With r2SCAN+rVV10, an upper bound, we obtain for hexagonal Rb₆ZnS₄ (P6₃mc) a depth of the polar well of 57.6 meV per atom and a barrier to reversing the polarisation of 57.6 meV per atom.
With r2SCAN+rVV10, we obtain for Cs2Hg3S4 (Ibam) a change of the mean refractive index with pressure of 28.59 10⁻³ per GPa, a largest stress-optic coefficient of 39.29 per TPa, a largest acousto-optic figure of merit for longitudinal sound of 63.8 10⁻¹⁵ s³/kg and a largest Brillouin figure n⁷p²/ρv of 884.2 10⁻⁹ m² s/kg.
With PET-MAD, in a cluster expansion on structures that the potential relaxed and DFT didn't, we obtain for tetragonal CaCu₂Si₂ (I4/mmm) (pair: Cu Si) (remark: or higher) a temperature of full disorder by a learned potential's cluster expansion of 4000 K.
With r2SCAN meta-GGA, we obtain for NaVO3 (R-3) an energy above competing phases of 48 meV/atom.